## Al-doped polar orthorhombic ZrO₂ (Pca2₁) with Al on 6.25% of cation sites and charge-compensating vacancies on 1.56% of O sites, stress-free, one Zr₃₀Al₂O₆₃ SQS, homogeneous ferroelectric reversal, oxygen shifting across the cation planes via the Pbcm phase
r2SCAN+rVV10 results
remark: this method missed its lab check; real films switch at far lower fields
Ec,int from the path's maximum slope, forward direction: 15.8 MV/cm
intrinsic Ec from the steepest slope of the path (backward): 12.4 MV/cm